Calculated properties

BEEF-vdW on rev-vdW-DF2 geometries run on bare wurtzite ZnO(10-10), ordered monolayer of the carboxylic acid C12H22O2 (R-COOH → RCOO* + H*, R = undec-10-enyl, H* on a surface anion), 2.98 molecules per nm², 1 per cell (remark: this kind of calculation missed its lab check; such changes were mostly too negative) finished: surface-dipole contribution to the work function change on coating (vacuum-level step, no band bending) = -0.46 eV
r²SCAN run on Si on the Ti sublattice at the Σ5 symmetric tilt grain boundary with (210) boundary plane and [001] tilt axis in rock-salt TiN, ground-state solute position, one solute per 0.80 nm² of boundary finished: shortest Si-N distance from the solute = 1.74 angstrom, net Bader charge of the Si solute = 0.91 e, Voronoi volume of the Si solute = 14.1 Å^3
DD-PBE0 on HSE06 geometries run on monoclinic HfO2 (P2_1/c), W–Sn defect pair (W_Hf–Sn_Hf), charge +1, spin 1/2, about C1 symmetry, nucleus: Sn with 6 O at 2.02 to 2.17 Å, part of the defect, 3.65 Å from the atom with the most spin (remark: the isotropic part lacks core polarization) finished: a_iso(¹¹⁹Sn) = -86.8 MHz, ¹¹⁹Sn dipolar hyperfine coupling T (A∥ = a_iso + 2T) = -2.40 MHz
G0W0@ωB97X-D3(BJ)//ωB97X-D3(BJ) run on gaseous Cu(acac)(CNMe), name: (acetylacetonato)(methyl isocyanide)copper (remark: not checked against measurements) finished: ionization energy of occupied level 1, counted from the highest, degenerate levels grouped = 7.5 eV, ionization energy of occupied level 2, counted from the highest, degenerate levels grouped = 7.8 eV, ionization energy of occupied level 3, counted from the highest, degenerate levels grouped = 8.2 eV, ionization energy of occupied level 4, counted from the highest, degenerate levels grouped = 8.8 eV, ionization energy of occupied level 5, counted from the highest, degenerate levels grouped = 9.0 eV, ionization energy of occupied level 6, counted from the highest, degenerate levels grouped = 9.8 eV
rev-vdW-DF2 run on SiCl4 adsorbed on an IrSi(011) slab (axes b < a < c), Si-terminated and precovered with 7.6 Si per nm², supercell area of 1.57 nm² finished: q_ads (Bader) = -0.04 e, adsorption-induced work function change = -0.09 eV, wavenumber of the stiffest harmonic adsorbate mode = 593 cm⁻¹
HSE06 run on ZrHfO4 (Pc), Ti–N defect pair (Ti_Hf–N_O), polar orthorhombic, layer-by-layer Hf/Zr ordering on (001), defect charge 0, total spin 1/2, O site (nearest neighbors: 2 Hf + 1 Zr, avg. 2.11 Å), defect point group ≈ C1 (remark: this charge is never the stable one) finished: spin population summed over all Hf atoms = 0.00 electrons, spin population summed over all N atoms = 0.85 electrons, spin population summed over all O atoms = 0.18 electrons, spin population summed over all Ti atoms = -0.02 electrons, spin population summed over all Zr atoms = -0.01 electrons
r²SCAN on HSE06 geometries run on hexagonal La2O3 (P-3m1), vacancy–Hf defect pair (V_O–Hf_La), charge -2, spin 3/2, on the O site with 4 La at a mean 2.39 Å, about C3v symmetry, nucleus: O with 5 La at 2.42 to 2.80 Å, 5.28 Å from the atom with the most spin, mean of 3 alike (remark: the ground state is unsure; in a test radical the isotropic part was over 25% off the all-electron value) finished: isotropic hyperfine parameter a for ¹⁷O = 1.14 MHz, A_dip(¹⁷O) (A∥ = A_iso + 2A_dip) = 0.21 MHz
PBEsol on HSE06 geometries run on amorphous SiO2 with an amorphous Al2O3 overlayer, interstitial H (charge -1; 3.8 Å into the amorphous SiO2 from the interface; nearest its centre are H at 0.0 Å, Si at 1.5 Å and O at 2.5 Å) in a stack (remark: atoms' shifts narrowly missed their lab check; one small model of the interface; atoms move off their sites) finished: Si 2p ΔBE due to the defect (initial state, single atom, r = 3.2 Å from the defect centre) = -0.76 eV, O 1s ΔBE due to the defect (initial state, single atom, r = 3.4 Å from the defect centre) = -0.61 eV, Si 2p ΔBE due to the defect (initial state, single atom, r = 3.4 Å from the defect centre) = -0.22 eV, O 1s ΔBE due to the defect (initial state, single atom, r = 3.6 Å from the defect centre) = -0.15 eV, Si 2p ΔBE due to the defect (initial state, single atom, r = 3.6 Å from the defect centre) = -0.16 eV, O 1s ΔBE due to the defect (initial state, single atom, r = 3.8 Å from the defect centre) = -0.22 eV
r²SCAN ΔSCF on r²SCAN+rVV10 geometries run on (101) surface of α-cristobalite SiO2 with a single-silanol density of 4.9 nm⁻², C atom (in C6H13O3V; bonded to O and 2 C) of the adsorbed product of the step O-VO(OiPr)2* + H → O-VO(OiPr)(OCMe2)* + H2 (earlier: VO(OiPr)3 binds at O-H and loses OiPr as iPrOH), 0.61 nm⁻² coverage (remark: not checked against measurements; the product may have lower forms; less sure, as electrons probably drifted into a level that the hole pulls down) finished: core-level C 1s binding-energy shift (relative to C bonded to H, O and 2 C in gaseous VO(OiPr)3) = 0.50 eV, final-state (screening) part of the C 1s shift (relative to C bonded to H, O and 2 C in gaseous VO(OiPr)3) = -1.94 eV
binary-encounter-Bethe (BEB) theory on G0W0 levels//ωB97X-D3(BJ) run on gaseous GaCl2(Me-amd), name: dichloro(N,N'-dimethylacetamidinato)gallium (remark: not checked against measurements) finished: σ_ion (total, electron impact, 10 eV) = 0.151 Å², σ_ion (total, electron impact, 12 eV) = 0.880 Å², σ_ion (total, electron impact, 15 eV) = 3.49 Å², σ_ion (total, electron impact, 20 eV) = 8.90 Å², σ_ion (total, electron impact, 30 eV) = 16.6 Å², σ_ion (total, electron impact, 50 eV) = 22.9 Å²
PBEsol ΔSCF on r²SCAN geometries run on amorphous Al2O3 between TiN(001) electrodes with 5.2 more O per nm², Ti atom (bonded to 5 N at 1.93 to 2.14 Å; 2.3 Å from the defect's centre; 0.3 Å into the electrode from the electrode's outer plane) at an O vacancy (2.1 Å into the amorphous Al2O3 from the electrode's outer plane) in a stack (remark: atoms' shifts narrowly missed their lab check; one small model of the interface; the stack has a lower, rebuilt form) finished: EB(Ti 2p, with defect) − EB(Ti 2p, same atom without defect) = -0.71 eV, initial-state component of the Ti 2p CLS vs. the same atom in the defect-free cell = -0.36 eV, core-hole screening contribution to the Ti 2p shift with respect to the same atom in the absence of the defect = -0.35 eV
PBEsol run on N at the Σ19 (331)[1-10] symmetric tilt grain boundary in fcc Cu, one solute atom per 1.11 nm² (remark: the same calculation in r2SCAN missed its lab check) finished: solute trapping energy at the most stable trap site relative to an interstitial site in bulk Cu, negative if trapped = -0.74 eV
HSE06 on r²SCAN geometries run on non-crystalline In-Zn oxide of metal composition In:Zn = 2:1, Zn atom (bonded to 5 O at 1.93 to 2.34 Å), quenched, defect-free, sample ID 6 (remark: such values missed their lab check; a learned potential made the glass) finished: ⁶⁷Zn C_Q = -20.7 MHz
TASK on r²SCAN geometries run on Zn2SnO4 (P4122) doped with Ti on 6.25% of the Sn sites (7.7×10²⁰ cm⁻³), periodic dopants in the neutral charge state, lattice vectors of the r2SCAN-relaxed undoped host, spin-orbit effects omitted (remark: not checked against measurements) finished: number of free carriers per dopant atom in the host bands = 0.00
r²SCAN run on additional boron atom in the amorphous Cu50Ta50 matrix, initial guess: largest voids, structure relaxed, mean across sites (remark: a learned potential made the glass) finished: net Bader charge on B at the saddle point of the lowest-barrier jump = -0.98 e, Bader volume of B at the saddle point of the lowest-barrier hop = 10.3 Å^3, magnetic moment of B at the saddle point of the jump with the lowest migration barrier = 0 μ_B, nearest-neighbor distance of B at the saddle point of the lowest-barrier hop = 2.03 angstrom
DD-r²SCAN run on monoclinic ZrO2 (P21/c), interstitial C, net spin 1 μB at charge -3 and 0 μB at charge -4, in a metastable form at charge -4 (remark: one charge is never the lowest (negative U); the same atoms are lower as another defect; the host also self-traps holes; such barriers missed their lab check, and real ones can be far lower) finished: Marcus barrier for valence-band hole capture by the -4 charge state = 2.11 eV
binary-encounter-Bethe (BEB) theory on G0W0 levels//ωB97X-D3(BJ) run on gaseous SiH(NHtBu)2, name: bis(tert-butylamido)hydridosilicon (remark: not checked against measurements) finished: σ_ion (total, electron impact, 8 eV) = 0.183 Å², σ_ion (total, electron impact, 10 eV) = 0.762 Å², σ_ion (total, electron impact, 12 eV) = 1.71 Å², σ_ion (total, electron impact, 15 eV) = 4.95 Å², σ_ion (total, electron impact, 20 eV) = 12.4 Å², σ_ion (total, electron impact, 30 eV) = 22.9 Å²
RPBE ΔSCF on r²SCAN+rVV10 geometries run on clean (110) surface of molybdenum, surface Mo atom (bonded to 10 Mo, and to 2 C and Co of the adsorbate; 0.1 Å below the adsorbate-free surface's top heavy atom; one of 2 alike) beside the adsorbed product of the step CCTBA → CO* + C11H10Co2O5* (CCTBA dissociates at its Co-C bond), 0.89 nm⁻² coverage (remark: its lab check passed, but had no case like this; the product may have lower forms) finished: BE(Mo 3d5/2) relative to the Fermi edge with single-line experimental calibration = 227.67 eV, binding energy offset of the molybdenum 3d5/2 photoemission peak from the substrate's own peak = -0.23 eV
r²SCAN on HSE06 geometries run on alpha-Al2O3, Be on the Al site (Be_Al), charge 0, spin 1/2, about C1 symmetry, nucleus: Al with 6 O at 1.85 to 1.96 Å, 1.9 Å from the atom with the most spin (remark: the isotropic part lacks core polarization) finished: isotropic component of the aluminum-27 hyperfine interaction = -17.6 MHz, axial part b of the aluminum-27 hyperfine interaction (A∥ = A_iso + 2b) = 0.83 MHz
transition-state theory on RPBE with PBEsol's prefactor run on individual Ni adatom at the Ru(0001) B-step with triangular microfacets (remark: the same calculation in r2SCAN+rVV10 missed its lab check on barriers) finished: terrace hopping rate per path at 25 °C = 1.2e+08 s⁻¹, terrace hopping rate per path at 100 °C = 9.5e+08 s⁻¹, terrace hopping rate per path at 250 °C = 9.9e+09 s⁻¹, terrace hopping rate per path at 400 °C = 3.6e+10 s⁻¹
HISS run on oxygen vacancy with 2 incorporated hydrogen atoms near the interface of amorphous HfO2 on amorphous SiO2, 2.7 Å into the a-HfO2 from interface 1 (remark: one site in one model; the same calculation in HSE06 missed its lab check) finished: trap energy ET − EV for the +2/0 transition, with respect to the a-HfO2 valence band = 4.34 eV
rev-vdW-DF2 run on Cl atom transfer from adsorbed NiCl2 to the Al-terminated NiAl(100) surface, leaving NiCl* (remark: this method missed its lab check; it probably has a faster way to split) finished: forward activation barrier from the adsorbed reactant = 0.16 eV, ETS − E(gas-phase reactant) = -5.37 eV
r²SCAN+rVV10//rev-vdW-DF2 run on atomic H adsorbed on Al-terminated Al3Ti(110) precovered with 21.4 H per nm², 1.4 nm² cell (remark: the same calculation in rev-vdW-DF2 missed its lab check on clean surfaces; the surface itself rearranges) finished: ΔE_form, H2(g) reference = 0.10 eV, weakening of adsorption relative to the clean surface (positive if weaker) = 0.28 eV
r²SCAN run on bixbyite In2O3 (Ia-3), W–N defect pair (W_In–N_O), charge +2, C1 symmetry, local vibrational mode: the 2nd highest of 6, mostly of atoms other than the defect's N finished: modal KE fraction (O neighbour, 2.65 Å from defect N) = 0.33, modal KE fraction (O neighbour, 2.87 Å from defect N) = 0.21, kinetic energy fraction of the mode localized on an O atom near the defect = 0.17, fraction of the mode's kinetic energy localized on the defect's N atom = 0.05, modal KE fraction (O neighbour, 2.73 Å from defect N) = 0.03, fractional contribution to the mode kinetic energy from a W neighbour 1.80 Å away from the N of the defect = 0.03
r²SCAN+rVV10 run on WO3 (amorphous), one Ar atom, solute at rest in its lowest-energy site in one amorphous cell, centred 3.15 Å from the nearest atom of the solute-free host, minimum solute–host separation r(Ar–O) = 3.19 Å (remark: a learned potential made the glass; its cells are open ones, with large voids) finished: Bader effective charge of argon = 0.00 e, largest single-atom displacement of the glass network = 0.04 angstrom, glass deformation energy E_def = 0.00 eV
PBEsol run on Mg-doped tetragonal (P42/nmc) Hf0.25Zr0.75O2 with Mg on 3.12% of cation sites and compensating vacancies on 1.56% of O sites, σ = 0, single SQS configuration, Zr24Hf7MgO63 (remark: not checked against measurements) finished: shortest pseudocubic lattice parameter = 5.063 angstrom, intermediate-length cell edge in the pseudocubic setting = 5.063 angstrom, longest cell edge in the pseudocubic setting = 5.161 angstrom
r²SCAN+rVV10 run on B interstitial inside the layer of free-standing monolayer 1T-PtSe2 (remark: not checked against measurements) finished: binding energy of the free neutral atom to the sheet (positive if bound) = 5.05 eV
HISS run on extra F atom at an interstitial site near the amorphous Al2O3/amorphous InGaZn4O7 interface, amorphous Al2O3 layer, 3.7 Å away from interface 1, bonded to 1 aluminum atom(s) when the charge is +1 and 2 when it is -1 (remark: one site in one model; includes a wider rearrangement of the stack; involves a charge at which the stack's own anions bond to each other; the defect moves or rebonds away from this site; its depth differs with its charge; the same calculation in HSE06 missed its lab check) finished: trap energy ET − EV for the +1/-1 transition, with respect to the a-InGaZn4O7 valence band = 1.44 eV
a mean-field microkinetic model on rev-vdW-DF2 (worse than guessing on published processes) run on thermal ALD cycle Ni(CH2CHCH2)2 / purge / HCHO / purge for Ni on Ni(111), doses: 10 Pa for 2 s then 100 Pa for 10 s, with 5 s purges (remark: this model missed its lab check; may miss an oxide, with no Hubbard U; the model has no sink for the precursor's carbon, so any that stays limits growth; by-products leave only because the model's crowding weakens their binding; unlimited, CVD-like growth from an endless supply of gas, with solid C favoured) finished: net GPC (Ni, 200 °C) = 0.37 atoms/nm², net GPC (Ni, 300 °C) = 2.5 atoms/nm², net GPC (Ni, 400 °C) = 8.2 atoms/nm²
HSE06 ΔSCF on r²SCAN+rVV10 geometries run on bare Si0.5Ge0.5(100) in the p(2×2) buckled-dimer reconstruction, O atom (bonded to C) of intact adsorbed CO, 0.82 nm⁻² coverage (remark: not checked against measurements; one random arrangement of the alloy; less sure, as electrons probably drifted into a level that the hole pulls down) finished: O 1s core-level shift (CLS) from the line of O bound to C in gas-phase CO = -4.19 eV
HSE06 run on cubic BAs (F-43m), Bi on B's site, in its lowest form at each charge (remark: not checked against measurements) finished: minimum principal component of the elastic dipole tensor for q = 0 (positive = expansive) = 22.9 eV, intermediate eigenvalue of the elastic dipole tensor in charge state 0 (positive for lattice expansion) = 22.9 eV, elastic dipole tensor, max. principal value (q = 0, > 0 for expansion) = 30.4 eV
HSE06 at r²SCAN's lattice run on GaP, Te–Si defect pair (Te_P–Si_Ga), trigonal C_3v center, charge q = 0 finished: Si–P separation averaged over 3 neighbours of the defect's silicon atom (64-site supercell, single-k-point sampling) = 2.298 angstrom